| Compound | Symmetry | System | Functional | Remark | Result |
|---|---|---|---|---|---|
| amorphous InGaZnO4 (cooled at 270 K/ps) | - | In atom (bonded to 5 O at 2.03 to 2.20 Å) (the higher in coupling of 2 such), defect-free, quenched sample 3 | LAK on r²SCAN geometries | such values missed their lab check, which had only other elements; a learned potential made the glass | ¹¹⁵In nuclear quadrupole coupling constant (C_Q) 215 MHz |
| clean Mo(110) | - | reaction [C4H7O]* + HfCl4 → Cl* + [C4H7O]HfCl3* at a full inhibitor layer of butanal (bound by butanal → C4H7O* + ½ H2; 5.9 per nm²), slab cell with a surface area of 1.54 nm² | optB88-vdW//r²SCAN+rVV10 | not checked against measurements; a higher saddle may lie on the way; an unconfirmed saddle | transition-state energy referenced to the reactants at infinite separation 1.06 eV; energy barrier with respect to the adsorbed state 1.67 eV |
| gas-phase reaction WF6 + C6H5OH → W(OC6H5)F5 + HF | - | second reactant: a molecular model of a phenolic hydroxyl; surface modeled: an oxidised carbon mask, or a resist | ωB97X-D3(BJ) | - | distance between the newly bonded W and O atoms in the first product 1.82 Å; Mayer bond order (MBO) of the newly formed W–O bond in the first product 1.26; Hirshfeld charge q(W) in the first product 0.94 e; H–F internuclear separation for the new bond in the second-listed product 0.93 Å; Mayer's bond order for the new hydrogen-fluorine bond in the second-listed product 0.97 |
| Al in place of Hf paired with a vacancy of O at the 180° domain wall on (010) in polar orthorhombic (Pca21) HfO2 | - | with the tetragonal pattern kept and the polar layers in register, charge +1, defect at (0, 0, 0) and (0.25, -0.25, 0.25) of the non-polar parent's cell, 3-fold O site, one defect per 53 Å² of wall | LDA on r²SCAN+rVV10 geometries | not checked against measurements; the defect partly reverses its neighbours; the wall slides freely from some places; uncorrected for its images' field, which can attract the wall | defect binding energy at the domain wall, where positive values favor binding 0.377 eV |
| splitting of the silicon model compound Si(OH)3-SiH3 at the Si-Si bond by the HF2⁻ anion in water | - | 2 additional explicit water molecules, 1 M etchant, associative mechanism | LC-ωPBE-D3(BJ)/SMD//B3LYP-D4 | this method missed its lab check; the change with temperature is unreliable | log10(k_Eyring/s⁻¹) per bond at 80 °C with 1 mol/L etchant 0.7 |
| gas-phase dissociative ionization e⁻ + Ru(OMe) → Ru⁺ + OCH3 + 2 e⁻ | - | - | r²SCAN-D4//ωB97X-D3(BJ) | not checked against measurements; an atom's spin-orbit lowering may be too small | 0 K thermochemical limit for the reaction 10.32 eV |
| 4H-SiC | P63mc | interstitial Ir, net spin 0 μB at charge +1 and 1 μB at charge 0 | HSE06 | such values missed their lab check | relaxation energy in charge state +1, from the equilibrium geometry of charge state 0 0.76 eV; S (q = +1, from the q = 0 geometry) 27; effective phonon energy ħΩ in charge state +1, along the +1/0 configuration coordinate 26 meV; relaxation energy in charge state 0, from the equilibrium geometry of charge state +1 0.54 eV; S (q = 0, from the q = +1 geometry) 18; effective phonon energy ħΩ in charge state 0, along the +1/0 configuration coordinate 26 meV |
| amorphous SiOCN with 11 at.% H (Si40O40N18C10H14 model) | - | reaction Si-O + NH3 → Si-NH2 + H-O of one molecule with one Si-O bond, at one 1.68 Å bond picked for a low transition state, with the attacked Si bonded to 2 O, 1 N and 1 C, and the leaving O to 2 Si at an angle of 153° to the bond | r²SCAN+rVV10 | this method missed its lab check on reaction energies; the glass is a bond-switching model | ΔGr (T = 25 °C, pi = 1 bar for every gas) 0.20 eV; ΔGr (T = 400 °C, pi = 1 bar for every gas) 0.78 eV; ΔGr (T = 900 °C, pi = 1 bar for every gas) 1.50 eV |
| bare InP(110) | - | C atom (bonded to 3 H and O) of intact adsorbed MeOH, coverage 0.68 per nm² | PBEsol ΔSCF on r²SCAN+rVV10 geometries | not checked against measurements | C 1s XPS chemical shift from C bound to 3 H and one O in gaseous methanol -0.94 eV |
| SiO2 on Si0.75Ge0.25(110) strained to Si | - | Si dangling bond (backed by three Si, a centre of the Pb family) near the interface, 0.9 Å into the Si0.75Ge0.25 from interface 1, total charge 0, reaction: Si• + H2 → Si-H + H | r²SCAN + harmonic transition-state theory | one path at one site in one model; the released atom ends up bonded, not free; the products have a lower arrangement; only H's modes are counted; no tunnelling; the same calculation in HSE06 missed its lab check | hydrogen-to-deuterium isotope effect on the backward reaction rate at 125 °C 4.1; hydrogen-to-deuterium isotope effect on the backward reaction rate at 400 °C 2.3 |
| Si(100)-(2×1) with every dimer capped by one OH and one H, the OH groups aligned on one side of the row | - | C atom (bonded to 3 H and In; one of 3 alike) of intact adsorbed InMe3, surface coverage 0.85 nm⁻² | HSE06 ΔSCF on r²SCAN+rVV10 geometries | its lab check passed, but had no case like this | EB(C 1s) (adsorbate-free surface E_vac = 0, calibrated to one experimental line) 287.55 eV |
| gaseous HfF3⁻ | - | singlet, anion of: hafnium trifluoride | ωB97X-D3(BJ) | - | Hf–F interatomic distance (central atom to ligand) 1.947 Å; F-Hf-F bond angle 120 ° |